compound  case  method  remark  C_Q (e²qQ/h) of ¹⁷O [MHz]
a-InGaZnO4 at a low density of 4.75 g/cm³  O atom (bonded to 2 In and 2 Zn; 3.48 Å from the defect) at an O vacancy (charge +2; the missing O was bonded to 3 In and 1 Ga; nearest metals In at 2.0 Å, Ga at 2.2 Å, In at 2.4 Å, In at 2.8 Å and Zn at 3.5 Å)  HSE06 on r2SCAN geometries  such values missed their lab check; a learned potential made the glass  3.29